Calculated properties

Calculations on Li$_3$(CO$_3$)(OH) in P2$_1$/c with HSE06+D3 yield a ΔE$_f$ of -1.89 eV per atom.

Calculations on the (114) surface of Ti$_2$FeCo$_3$GaGe in P4/nmm with DFT-r2SCAN yield a γ$_{surf}$ of 2.15 J/m².

With DFT-r2SCAN, we obtain for NaLa2OsO6 in P21/c a density of 7.24 g/cc, an E$_{hull}$ (compound itself excluded from the hull) of -37 meV/atom and a cohesive energy of 6.06 eV per atom.

Calculations on SrCaAlSbO6 in Pc with DD-r²SCANH with spin-orbit coupling yield an excess of the smallest direct bandgap over the fundamental bandgap at the DD-r2SCANH level of 0.00 eV.

Calculations on Si2PNCl2 in P3 with DFT-r2SCAN yield a mean atomic volume of 25.5 Å³/atom.

Calculations on 2H-barium manganese trioxide in P6$_3$/mmc with DFT-HSE06 yield a calculated smallest direct band-gap energy E$_g$,dir of 3.94 eV.

Calculations on the (001) surface of LiSn2O3(OH)3 in Pmn21 with r²SCAN+rVV10 yield a γ$_{surf}$ of 1.26 J/m².

Calculations on the (110) surface of PtTiCl$_6$ in Fdd2 with DFT-r2SCAN (remark: on (110), next to Pt) yield a r2SCAN energy of H$_2$ fragments coadsorbed on neighboring sites of -0.62 eV.

With DFT-r2SCAN, we obtain for Y$_7$ThN$_8$ in P4$_3$32 a mean atomic volume of 15.0 Å³/atom.

Calculations on the (01-18) surface of TiTa4N5 in R-3m with DFT-r2SCAN yield a γ$_{surf}$ of 2.70 J/m².

With r²SCAN+rVV10, we obtain for the (114) surface of Cs2NaCaH5 in I4mm a γ$_{surf}$ of 0.30 J/m².

Calculations on Sr2MgO2Br2 in I4/mmm with r²SCAN+rVV10 yield a shear modulus of 36 GPa and an elastic modulus of 87 GPa.